[HSE06 on r²SCAN geometries] diamond-cubic Si (Fd-3m) with 3.12% of its atoms replaced by Ge (1.5×10²¹ cm⁻³), periodic array of neutral dopants, at the undoped r2SCAN lattice, no spin-orbit coupling (remark: not checked against measurements): rms electron–impurity matrix element times supercell volume at momentum transfer 1.15 Å⁻¹, 0.13 eV from the band edge = 11 eV Å³
[optB86b-vdW] 3L MoS2/WS2/WS2 (bottom → top, AbA CaC AcA), sites lettered from the bottom, anions in capitals, strained to a common lattice (remark: not checked against measurements): unit cell length a = 3.166 Å, binding energy per interface between layers = 25.19 meV Å⁻², Δφ (electrostatic potential in vacuum, above minus below) = 93.6 mV, out-of-plane 2D polarization (positive upward) = 0.829 pC/m
[DFT (r2SCAN)] a-InGaZnO4 (cooling rate 270 K/ps), Ga atom (bonded to 4 O; 3.93 Å from the defect) at interstitial H (charge +1; as a hydroxyl; nearest metals Zn at 2.3 Å, Zn at 2.4 Å, Ga at 2.5 Å, Ga at 2.8 Å and In at 3.2 Å) (remark: such values missed their lab check; a learned potential made the glass): C_Q (e²qQ/h) of ⁷¹Ga = -21.5 MHz, EFG tensor asymmetry = 0.72
[CCSD(T)//ωB97X-D3(BJ)] the gas-phase dissociative ionization e⁻ + SeHF → SeF + H⁺ + 2 e⁻ (remark: not checked against measurements): thermodynamic threshold energy at 0 K = 16.67 eV
[r²SCAN+rVV10] Si0.5Ge0.5(100)-(2×1), with one H on each dimer atom, etch step (*Ge)2(*GeH)SiH + HF(g) → (*Ge)(*GeH)SiHF + *GeH (HF breaking the Si-Ge back bond), at the Si that starts bonded to H at 1.49, Ge at 2.38, Ge at 2.39 and Ge at 2.45 Å, whose 2.39 Å bond breaks, 1.22 nm² cell (remark: one random arrangement of the alloy): Si-F distance at the transition state (a bond that the reaction forms) = 1.95 Å, Ge-H distance at the transition state (a bond that the reaction forms) = 1.90 Å, fluorine–hydrogen separation in the transition state for the bond that breaks = 1.08 Å, silicon–germanium separation in the transition state for the bond that breaks = 2.86 Å, lower bound on the magnitude of the TS imaginary frequency = 515 cm⁻¹
[transition-state theory on r²SCAN+rVV10 (no better than guessing on published processes)] bare Mo(110) versus amorphous Si3N4 with 4.3 NH2 and 4.3 NH per nm², initial uptake of MoCl5 after the inhibitor diethyl disulfide (100 Pa; a layer with a one-molecule gap in each cell wherever it stays), precursor at 10 Pa (remark: this method missed its lab check on sticking probabilities; first steps on ideal surfaces, not a film's selectivity; one patch of a glass that a learned potential made; the slab has a lower form; this approach missed its lab check on selectivity; uptake on Mo(110) is rough; uptake on Si3N4 may be too high): log10 of the uptake rate ratio of Mo(110) to Si3N4 at 250 °C = 0.0, log10 of the uptake rate ratio of Mo(110) to Si3N4 at 400 °C = 0.1, log10 of the uptake rate ratio of Mo(110) to Si3N4 at 550 °C = 0.5
[DFT (r2SCAN)] amorphous MoN (a-MoN), without spin (remark: not checked against measurements; a learned potential made the glass): mass density, ρ = 7.95 g/cm3, density of states at the Fermi level = 0.39 states/(eV atom)
[RPBE//rev-vdW-DF2] the reaction cyclo[CCHCH2CHCHCHCHCH]* → CHCHCHCHCHCH2CHC* on Al-terminated θ-CuAl2(001) (remark: not checked against measurements): reaction energy for separately adsorbed reactants and products = -0.33 eV
[RPBE//PBE0-D3(BJ)] the gas-phase reaction Si(CH3)3(OC(CH3)(CHC(CH3)(O))) → Si(CH3)3(OC(CH3)(CHCO)) + CH3: ΔH_rxn at 298 K = 307.1 kJ mol⁻¹
[r²SCAN+rVV10 on rescaled rev-vdW-DF2 geometries] Ag_Si in NiSi2(111) (Si-terminated, top-plane site) (remark: the same calculation in rev-vdW-DF2 missed its lab check on pure metals): energy to replace one silicon atom with silver using the elemental solids as reservoirs = 0.77 eV, segregation energy ΔE_seg referenced to a like site 4.6 Å beneath the surface (negative values favour this site) = 0.07 eV
[r²SCAN with HSE06 band edges] β-molybdenum disilicide, Sb on the Si site (remark: a further charge may be stable; this method missed its lab check): most positive stable charge state = 1 e, lowest charge state that is stable = 0.00 e
[DFT-PBEsol] cubic palladium in Fm-3m, indium as a solute on the (111) face, unreconstructed, with the B step (close-packed, with a triangular microfacet), on the vicinal (332) surface with terraces 12.7 Å wide, one In per 8.2 Å of step, with In in place of a step-edge Pd atom (remark: converged only to about 0.04 eV): WF shift vs. the pristine surface = -0.08 eV
[r²SCAN+rVV10] HCl/porous h-BN (one molecule, free-standing monolayer, one six-atom ring removed, one H on each of the 6 pore-edge atoms): zero-point contribution to the permeation TS energy with respect to the isolated gas-phase species = 0.071 eV
[r²SCAN+rVV10] α-cristobalite SiO2(101) with 4.9 single silanols per nm², band of the O-H stretch of weakly hydrogen-bonded OH bonded to Si (3 modes per cell) at the reacting site before the step O-H* + Si(nPr)(OMe)3 → O-Si(nPr)(OMe)2* + MeOH, 1.6 nm² cell (remark: such values missed their lab check in r2SCAN+rVV10): intensity-weighted mean harmonic frequency = 3696 cm⁻¹, harmonic frequency of the deuterated isotopologue (D replacing H) = 2692 cm⁻¹
[ωB97M-V/SMD//B3LYP-D4 with no outer waters] the aqueous conversion of [Ni(C7H4O3)(H2O)4] (octahedral, triplet, ligand bound by 1 carboxyl O and 1 phenolic O) to [Ni(C7H5O3)(OH)(H2O)4] (octahedral, triplet, ligand bound by 1 carboxyl O, protonated at phenolic O), balanced by liquid water; ligand, in any protonation state: salicylate (remark: not checked against measurements): ΔG° at 25 °C = 28.6 kJ mol⁻¹
[r²SCAN on HSE06 geometries] monoclinic gallium oxide, C interstitial defect, charge +3, spin 1/2, about Cs symmetry, nucleus: O with 1 C at 1.37 Å and 2 Ga at 1.97 to 2.15 Å, 1.37 Å from the atom with the most spin, mean of 2 alike (remark: this charge is never the stable one): N↑ − N↓ in the atom's Voronoi cell = 0.091 electrons